Simulation summary

Compound	Symmetry	Case	Functional	Remark	Result	expt.
face-centered cubic zirconium	-	(111) facet, slab thickness = 7.7 Å	r2SCAN	-	E<sub>vac</sub> − E<sub>F</sub> 4.39 eV	Zr (P63/mmc): work function = 4.2 eV
CaLa<sub>3</sub>Sn<sub>2</sub>	P-3m1	-	PET-MAD-S 1.6 (machine-learned potential)	-	θ<sub>D</sub> from the mean sound velocity 191.1 K	-
selenium (Se)	P3<sub>1</sub>21	-	PBE+D3(BJ)	-	calculated widest gap in the density of states around E<sub>F</sub> 0.427 eV; calculated E<sub>LUMO</sub> − E<sub>HOMO</sub> 0.427 eV	band gap = 1.74 eV (hexagonal, 300 K, direct)
Sc2ZnS4	Fd-3m	neutral Sc interstitial, 28-atom cell, from the pure elements	PBE	-	formation enthalpy -1.02 eV	-
Ti<sub>3</sub>CoPd<sub>2</sub>Ge<sub>3</sub>	Amm2	-	PBE	-	calculated band-gap energy 0.00 eV	-
Si<sub>7</sub>C	P-1	N<sub>C</sub> center, 1/4 substitution	WC	-	density of states within about 0.4 eV of the Fermi energy 0.132 states/eV per atom	-
iron (Fe)	Fm-3m	Cu<sub>Fe</sub> center, 1/27 substitution	PBE	doubtful: the cells may be in different spin or electronic states, so their differences needn't come from the stated change	density of states within about 0.4 eV of the Fermi energy 1.398 states/eV per atom; electron spin polarization in an energy window around E<sub>F</sub> -0.15 %; total magnetic moment per cell 5.043 μ_B; largest atomic spin magnetic moment 1.185 μ_B	-
MoSeTe	P6<sub>3</sub>mc	2D sheet, 1-layer-thick film	LDA	doubtful	valence band maximum below the vacuum level 5.76 eV	-